DFT results

We ran r2SCAN on BiNbTi6 [Amm2, #38] and found that its mean density of states in a window of roughly ±0.4 eV centred on EF is 1.126 states/eV per atom.